DFT results

InPtPdBa6 (P312); DFT (r2SCAN); ε″ (interband, 3 eV) 3.3; ε″ (interband, 5 eV) 2.6
InY4S2 (Cmcm); r2SCAN+rVV10; ε″ (interband, 3 eV) 8.3; ε″ (interband, 5 eV) 6.0
Al2Cu2Ni2TiZr (P-4m2); DFT (r2SCAN); ε″ (interband, 3 eV) 14; ε″ (interband, 5 eV) 10
AlNi2Ca (P63/mmc); DFT (r2SCAN); ε″ (interband, 3 eV) 8.5; ε″ (interband, 5 eV) 2.9
Nb3HfSc2N6 (C2/m); DFT (r2SCAN); ε″ (interband, 0.5 eV) 74; ε″ (interband, 0.75 eV) 47; ε″ (interband, 1 eV) 31; ε″ (interband, 1.25 eV) 14; ε″ (interband, 1.5 eV) 12; ε″ (interband, 2 eV) 20
ZnTiHfC (R3m); DFT (r2SCAN); ε″ (interband, 0.5 eV) 18; ε″ (interband, 0.75 eV) 26; ε″ (interband, 1 eV) 29; ε″ (interband, 1.25 eV) 44; ε″ (interband, 1.5 eV) 23; ε″ (interband, 2 eV) 13
Bi2Ga2Zn (P4/mbm); DFT (r2SCAN); ε″ (interband, 0.5 eV) 156; ε″ (interband, 0.75 eV) 94; ε″ (interband, 1 eV) 62; ε″ (interband, 1.25 eV) 41; ε″ (interband, 1.5 eV) 32; ε″ (interband, 2 eV) 15
NbMoCo (Fddd); DFT (r2SCAN); ε″ (interband, 0.5 eV) 120; ε″ (interband, 0.75 eV) 74; ε″ (interband, 1 eV) 63; ε″ (interband, 1.25 eV) 49; ε″ (interband, 1.5 eV) 40; ε″ (interband, 2 eV) 34
Pd2Sc2Ca (P4/mbm); DFT (r2SCAN); ε″ (interband, 3 eV) 7.3; ε″ (interband, 5 eV) 8.7
Ni3Hf (P63/mmc); DFT (r2SCAN); ε″ (interband, 0.5 eV) 20; ε″ (interband, 0.75 eV) 27; ε″ (interband, 1 eV) 29; ε″ (interband, 1.25 eV) 37; ε″ (interband, 1.5 eV) 45; ε″ (interband, 2 eV) 30
In4AuPd (P4/mmm); DFT (r2SCAN); ε″ (interband, 3 eV) 7.3; ε″ (interband, 5 eV) 3.7
Al2NiMn (P4/mmm); DFT (r2SCAN); ε″ (interband, 0.5 eV) 48; ε″ (interband, 0.75 eV) 29; ε″ (interband, 1 eV) 23; ε″ (interband, 1.25 eV) 20; ε″ (interband, 1.5 eV) 15; ε″ (interband, 2 eV) 11
ZrErSb (I4/mmm); DFT (r2SCAN); ε″ (interband, 0.5 eV) 45; ε″ (interband, 0.75 eV) 38; ε″ (interband, 1 eV) 22; ε″ (interband, 1.25 eV) 15; ε″ (interband, 1.5 eV) 13; ε″ (interband, 2 eV) 13
InPt2Pd4 (C2/m); DFT (r2SCAN); ε″ (interband, 0.5 eV) 142; ε″ (interband, 0.75 eV) 112; ε″ (interband, 1 eV) 67; ε″ (interband, 1.25 eV) 43; ε″ (interband, 1.5 eV) 31; ε″ (interband, 2 eV) 19
ZrHf2CaN4 (Imma); DFT (r2SCAN); ε″ (interband, 3 eV) 1.7; ε″ (interband, 5 eV) 4.5
Pt2RhMgB (P4/mmm); DFT (r2SCAN); ε″ (interband, 0.5 eV) 27; ε″ (interband, 0.75 eV) 29; ε″ (interband, 1 eV) 39; ε″ (interband, 1.25 eV) 40; ε″ (interband, 1.5 eV) 36; ε″ (interband, 2 eV) 29
CrSr3N3 (P63/m); DFT (r2SCAN); ε″ (interband, 3 eV) 2.8; ε″ (interband, 5 eV) 7.8
AgLa2Si2 (P4/mbm); DFT (r2SCAN); ε″ (interband, 0.5 eV) 30; ε″ (interband, 0.75 eV) 24; ε″ (interband, 1 eV) 19; ε″ (interband, 1.25 eV) 14; ε″ (interband, 1.5 eV) 15; ε″ (interband, 2 eV) 18
Pt4Pd (Immm); DFT (r2SCAN); ε″ (interband, 0.5 eV) 121; ε″ (interband, 0.75 eV) 70; ε″ (interband, 1 eV) 49; ε″ (interband, 1.25 eV) 38; ε″ (interband, 1.5 eV) 31; ε″ (interband, 2 eV) 21
ZnNi2Mg (P4/mmm); DFT (r2SCAN); ε″ (interband, 3 eV) 9.1; ε″ (interband, 5 eV) 6.2
Zn11PdHf (C2/m); DFT (r2SCAN); ε″ (interband, 3 eV) 22; ε″ (interband, 5 eV) 6.2
Ir4TaSr2Ge3 (P-4m2); DFT (r2SCAN); ε″ (interband, 3 eV) 14; ε″ (interband, 5 eV) 8.4
Chevrel-phase Mo6TlS8; DFT (r2SCAN); ε″ (interband, 3 eV) 14; ε″ (interband, 5 eV) 11
AlAg3Sr4 (Pmm2); DFT (r2SCAN); ε″ (interband, 3 eV) 4.5; ε″ (interband, 5 eV) 3.1